Calculated properties

According to HSE, Al2 Ga3 N1 P4 (C2, No. 5) has a volume of 18 Å³/atom. According to r2SCAN+rVV10, HfZr2Ru3Co3Al3 (Imm2) has a volume of 14 Å³/atom. At the r²SCAN level, TaNbNi2 (Imma) shows a volume of 14 Å³/atom. According to GGA-PBEsol, Ga2 La1 Sc1 (Fm-3m, No. 225) has a volume of 22 Å³/atom. According to GGA-PBEsol, Ba1 Sn2 Te3 (P-1, No. 2) has a volume of 35 Å³/atom. At the GGA-PBEsol level, Ag1 Bi1 F4 (P4/mmm, No. 123) shows a volume of 15 Å³/atom. According to vdW-DF3-opt1, Hf4 S1 Se9 Ti1 (Cm, No. 8) has a volume of 24 Å³/atom. At the PET-OMat-S (machine-learned potential) level, BaSrPbS4 (P21/m) shows a volume of 30 Å³/atom. According to GGA-PBEsol, Au3 W1 (Fm-3m, No. 225) has a volume of 17 Å³/atom. At the EAM (force field) level, Ag1 Al3 Ta2 (P6₃/mmc, No. 194) (remark: doubtful: it relaxed to a cell whose proportions differ from the given one's by over 8%) shows a volume of 17 Å³/atom. At the PET-OMAD-S+D3(BJ) (machine-learned potential) level, S1 Sb6 Te8 (Cm, No. 8) shows a volume of 29 Å³/atom. At the DFT-LDA level, Li4 S1 Se5 Si2 (Cm, No. 8) shows a volume of 21 Å³/atom.